Calculated properties

[DFT-r2SCAN] La-Fe-Ag compound La₃FeAg [C2/m]: states at the Fermi level per eV per atom of its element (La 5d) = 0.92, states at the Fermi level per eV per atom of its element (La 4f) = 0.096, states at the Fermi level per eV per atom of its element (Fe 3d) = 0.51, states at the Fermi level per eV per atom of its element (Ag 4d) = 0.034
[DFT-r2SCAN] scandium vanadium germanide (Sc₂V₃Ge₄) [P2₁/c]: states at the Fermi level per eV per atom of its element (Sc 3d) = 0.37, states at the Fermi level per eV per atom of its element (V 3d) = 0.67, states at the Fermi level per eV per atom of its element (Ge 4s) = 0.004, states at the Fermi level per eV per atom of its element (Ge 4p) = 0.087
[r2SCAN+rVV10] indium tin telluride (In₂SnTe₂) [C2/m]: states at the Fermi level per eV per atom of its element (In 5s) = 0.010, states at the Fermi level per eV per atom of its element (In 5p) = 0.013, states at the Fermi level per eV per atom of its element (Sn 5s) = 0.004, states at the Fermi level per eV per atom of its element (Sn 5p) = 0.014, states at the Fermi level per eV per atom of its element (Te 5s) = 0.002, states at the Fermi level per eV per atom of its element (Te 5p) = 0.011
[DFT-r2SCAN] titanium molybdenum silicide (Ti₂Mo₃Si₄) [Pnma]: states at the Fermi level per eV per atom of its element (Ti 3d) = 1.06, states at the Fermi level per eV per atom of its element (Mo 4d) = 0.82, states at the Fermi level per eV per atom of its element (Si 3p) = 0.10
[DFT-r2SCAN] CaAg2F5 [Pbcn]: states at the Fermi level per eV per atom of its element (Ag 4d) = 0.34, states at the Fermi level per eV per atom of its element (Ca 3d) = 0.003, states at the Fermi level per eV per atom of its element (F 2p) = 0.065
[DFT-r2SCAN] Y-Fe-Ni compound Y₂FeNi [Amm2]: states at the Fermi level per eV per atom of its element (Y 4d) = 0.56, states at the Fermi level per eV per atom of its element (Fe 3d) = 0.55, states at the Fermi level per eV per atom of its element (Ni 3d) = 0.34
[DFT-r2SCAN] barium silver tin germanide (BaAg₂SnGe) [P4/nmm]: states at the Fermi level per eV per atom of its element (Ba 5d) = 0.44, states at the Fermi level per eV per atom of its element (Ag 4d) = 0.096, states at the Fermi level per eV per atom of its element (Sn 5s) = 0.085, states at the Fermi level per eV per atom of its element (Sn 5p) = 0.48, states at the Fermi level per eV per atom of its element (Ge 4s) = 0.033, states at the Fermi level per eV per atom of its element (Ge 4p) = 0.80
[r2SCAN+rVV10] copper telluride (CuTe₂) [P3̄m1]: states at the Fermi level per eV per atom of its element (Cu 3d) = 0.19, states at the Fermi level per eV per atom of its element (Te 5s) = 0.022, states at the Fermi level per eV per atom of its element (Te 5p) = 0.58
[DFT-r2SCAN] Ca-Pd-Zn compound Ca₃Pd₂Zn₂ [Pbcm]: states at the Fermi level per eV per atom of its element (Ca 3d) = 0.42, states at the Fermi level per eV per atom of its element (Pd 4d) = 0.11, states at the Fermi level per eV per atom of its element (Zn 3d) = 0.007
[DFT-r2SCAN] Li₃CmBi₂ [P3̄m1]: states at the Fermi level per eV per atom of its element (Cm 6d) = 0.12, states at the Fermi level per eV per atom of its element (Cm 5f) = 0.001, states at the Fermi level per eV per atom of its element (Bi 6s) = 0.001, states at the Fermi level per eV per atom of its element (Bi 6p) = 0.030
[DFT-r2SCAN] Y-Ni-In compound Y₃Ni₃In [Cmcm]: states at the Fermi level per eV per atom of its element (Y 4d) = 0.64, states at the Fermi level per eV per atom of its element (Ni 3d) = 0.65, states at the Fermi level per eV per atom of its element (In 5s) = 0.018, states at the Fermi level per eV per atom of its element (In 5p) = 0.73
[r2SCAN+rVV10] copper aluminum telluride (Cu₂AlTe₃) [Cc]: states at the Fermi level per eV per atom of its element (Cu 3d) = 0.37, states at the Fermi level per eV per atom of its element (Al 3p) = 0.058, states at the Fermi level per eV per atom of its element (Te 5s) = 0.010, states at the Fermi level per eV per atom of its element (Te 5p) = 0.54
[DFT-r2SCAN] Ta-W-Rh compound Ta₆WRh [I4/mmm]: states at the Fermi level per eV per atom of its element (Ta 5d) = 0.49, states at the Fermi level per eV per atom of its element (W 5d) = 0.42, states at the Fermi level per eV per atom of its element (Rh 4d) = 0.48
[DFT-r2SCAN] Mn-Au-In compound MnAu₃In [P2₁/m]: states at the Fermi level per eV per atom of its element (Mn 3d) = 0.26, states at the Fermi level per eV per atom of its element (Au 5d) = 0.059, states at the Fermi level per eV per atom of its element (In 5s) = 0.070, states at the Fermi level per eV per atom of its element (In 5p) = 0.34
[DFT-r2SCAN] potassium cobalt tantalum selenide (KCoTaSe₃) [P2₁/m]: states at the Fermi level per eV per atom of its element (Co 3d) = 0.35, states at the Fermi level per eV per atom of its element (Ta 5d) = 0.33, states at the Fermi level per eV per atom of its element (Se 4p) = 0.027
[DFT-r2SCAN] Ni-Pt-Zn compound NiPtZn [C2/m]: states at the Fermi level per eV per atom of its element (Ni 3d) = 0.88, states at the Fermi level per eV per atom of its element (Pt 5d) = 0.33, states at the Fermi level per eV per atom of its element (Zn 3d) = 0.013